Computed values

compound; space group; method; result
Ca3Au14Bi; P3m1; DFT (r2SCAN); density of states at the Fermi level with spin-orbit coupling 0.27 per eV per atom
monoclinic Sn8Au3Ba3; No. 12; DFT (r2SCAN); density of states at the Fermi level with spin-orbit coupling 0.31 per eV per atom
rhombohedral Pt2NiCa; No. 166; DFT (r2SCAN); "density of states at the Fermi level with spin-orbit coupling 0.59 per eV per atom; cohesive energy per atom with spin-orbit coupling (SOC) 4.92 eV per atom"
monoclinic Sn3InPd; No. 12; DFT (r2SCAN); density of states at the Fermi level with spin-orbit coupling 0.29 per eV per atom
cubic Hf4GaS8; No. 216; DFT (r2SCAN); density of states at the Fermi level with spin-orbit coupling 0.41 per eV per atom
tetragonal ZnPt4Mg2Si3; No. 115; DFT (r2SCAN); "density of states at the Fermi level with spin-orbit coupling 0.33 per eV per atom; cohesive energy per atom with spin-orbit coupling (SOC) 4.60 eV per atom"
hexagonal Sn3Hf5Se; No. 193; DFT (r2SCAN); density of states at the Fermi level with spin-orbit coupling 0.33 per eV per atom
Ba8PdAu2N; Cmmm; DFT (r2SCAN); density of states at the Fermi level with spin-orbit coupling 0.74 per eV per atom